[HSE06] cubic diamond (carbon), B-S pair (B(C)–S(C)), charge 0, spin 1/2, about Cs symmetry, nucleus: C with 3 C at 1.52 to 1.54 Å and 1 B at 1.55 Å, 2.53 Å from the atom with the most spin: principal ¹³C hyperfine value (smallest in size) = 19.9 MHz, principal ¹³C hyperfine value (middle in size) = 20.2 MHz, principal ¹³C hyperfine value (largest in size) = 24.5 MHz, core-polarization part of the isotropic ¹³C hyperfine coupling = -0.93 MHz
[HSE06] 3C-silicon carbide, Pt at the Si position, 3C polytype, charge 0, spin 1, about Cs symmetry, nucleus: C with 3 Si at 1.84 to 1.88 Å and 1 Pt at 2.04 Å, 2.04 Å from the atom with the most spin, mean of 2 alike (remark: the ground state is unsure): principal ¹³C hyperfine value (smallest in size) = -0.48 MHz, principal ¹³C hyperfine value (middle in size) = 4.26 MHz, principal ¹³C hyperfine value (largest in size) = 25.2 MHz, core-polarization part of the isotropic ¹³C hyperfine coupling = -10.3 MHz